At the TM level, trigonal ordered Mg0.5Cd1.5Cu3Si [P3m1] (remark: doubtful: it includes the strain energy of another functional's geometry) shows an E_form of -0.12 eV atom⁻¹.
According to WC, CdZn4O5 [I-4] (remark: doubtful: it includes the strain energy of another functional's geometry) has an E_form of -1.41 eV atom⁻¹.
At the PET-OMat-S (machine-learned potential) level, tetragonal Cr8Sn [I4/mmm] shows an E_form of 0.15 eV atom⁻¹.
According to r2SCAN meta-GGA, HfZr5P2As2 [Cm] has an E_form of -1.07 eV atom⁻¹.
At the WC level, Mo3WRh8 [Cm] (remark: doubtful: it includes the strain energy of another functional's geometry) shows an E_form of -0.26 eV atom⁻¹.
At the r²SCAN+rVV10 level, a 2D form of tetragonal PbFAt [P4/nmm] (1 layer) shows an E_form of -1.68 eV atom⁻¹.
At the DFT (PBEsol) level, orthorhombic ordered Ga0.75Al0.25P0.75As0.25 [Pmm2] shows an E_form of -0.41 eV atom⁻¹.
According to DFT (PBEsol), Ca4GeTe3S2 [P1] has an E_form of -1.46 eV atom⁻¹.
At the rev-vdW-DF2 level, YSiO [R-3m] (remark: doubtful: it includes the strain energy of another functional's geometry) shows an E_form of -2.34 eV atom⁻¹.
At the PET-OMat-S (machine-learned potential) level, hexagonal ordered Ba0.5Ca0.5As [P-62m] shows an E_form of -1.03 eV atom⁻¹.
According to PET-OMat-S (machine-learned potential), KAcCl4 [P4/mmm] has an E_form of -2.51 eV atom⁻¹.
At the DFT (PBEsol) level, trigonal KNaPH [P3m1] shows an E_form of -0.32 eV atom⁻¹.
According to r2SCAN meta-GGA, rhombohedral MgMn2F6 [R-3] has an E_form of -3.12 eV atom⁻¹.
At the r²SCAN+rVV10 level, Mg2MnCl6 [C2/m] shows an E_form of -2.05 eV atom⁻¹.
According to DFT (PBEsol), Sr2GeO4 [Fddd] has an E_form of -2.58 eV atom⁻¹.
According to r²SCAN+D3(BJ), GaAl4PAs4 [Imm2] (remark: doubtful: it includes the strain energy of another functional's geometry) has an E_form of -0.58 eV atom⁻¹.
According to DFT (PBEsol), Mn2FePtPd8 [Cm] has an E_form of -0.17 eV atom⁻¹.
At the DFT (PBEsol) level, monoclinic Ru5Ni2Pt [Cm] shows an E_form of 0.13 eV atom⁻¹.
According to r2SCAN meta-GGA, cubic Cr4AgZnTe8 [F-43m] has an E_form of -0.44 eV atom⁻¹.
At the DFT (PBEsol) level, tetragonal ordered Mo0.5W1.5CoNi4Cu [I4/mmm] shows an E_form of 0.18 eV atom⁻¹.
At the OFR2 level, hexagonal Nb2WCN2 [P-6m2] (remark: doubtful: it includes the strain energy of another functional's geometry) shows an E_form of -0.81 eV atom⁻¹.
At the DFT (PBEsol) level, tetragonal Ta5W4Ru [P4/mmm] shows an E_form of -0.17 eV atom⁻¹.
At the r²SCAN-L level, monoclinic Pt2Ni3Si2 [C2/m] shows an E_form of -0.45 eV atom⁻¹.
At the HSE06 hybrid DFT level, rhombohedral ordered Ga1.5Al0.5NP [R3m] shows an E_form of -0.33 eV atom⁻¹.
According to PBEsol+D3(BJ), Bi5Sb3S12 [Pm] (remark: doubtful: it includes the strain energy of another functional's geometry) has an E_form of -0.50 eV atom⁻¹.
According to DFT (PBEsol), monoclinic ordered AlAs0.125P0.375Sb0.5 [C2] has an E_form of -0.30 eV atom⁻¹.
According to SevenNet-l3i5 (machine-learned potential), Cd3Al2GaBi3Te3 [Cm] has an E_form of -0.20 eV atom⁻¹.
According to HSE06 hybrid DFT, tetragonal Ti2RhSi2 [P4/mbm] (remark: doubtful: it includes the strain energy of another functional's geometry) has an E_form of -1.03 eV atom⁻¹.
According to r2SCAN meta-GGA, rhombohedral Ga6AlN7 [R3m] has an E_form of -0.78 eV atom⁻¹.
At the r2SCAN meta-GGA level, rhombohedral CaNiO3 [R-3c] shows an E_form of -1.81 eV atom⁻¹.
Measurements on PdHg (P4/mmm) find a formation enthalpy of -11.3 kcal/mol. According to BLYP, cubic PdHg [P2_13] (remark: doubtful: it includes the strain energy of another functional's geometry) has an E_form of -0.10 eV atom⁻¹.
According to DFT (PBEsol), orthorhombic Sc2Co3Cu2Au2 [Fmm2] has an E_form of -0.36 eV atom⁻¹.